Calculated properties

Compound  Space group  System  Theory  Result
(10-17) C3Ti2W3 surface  R-3m, rhombohedral  -  r2SCAN  E_surf 1.98 J/m²
(112) Al4Fe3Rh surface  I4/mmm, tetragonal  -  r2SCAN  E_surf 2.09 J/m²
F6FeMo  Imma, orthorhombic  -  r2SCAN+U  formation energy -2.69 eV/atom
CoNa2O3  Cmc21, orthorhombic  -  r2SCAN  V/N 14.0 Å³/atom
VCoRuSi  P4/nmm  (201) surface  r2SCAN  E_surf 2.62 J/m²
Li2FeO3  C2/c  double counting: following, bands: pbesol, kelvin: 600  PBEsol+DMFT at 600 K  spectral weight on magnetic ions normalised to the total at the poorer edge of the DMFT energy gap, assigned 0 if there is no gap or a broad band sets it 0.00 %
BiFeO4  I41md  -  HSE06  calculated smallest direct band-gap energy Eg,dir 1.36 eV; crystal density 7.60 g/cm^3; energy relative to the most stable decomposition products 99 meV per atom
As4La2Sr3  C2/m, monoclinic  -  r2SCAN  calculated smallest direct band-gap energy Eg,dir 0.15 eV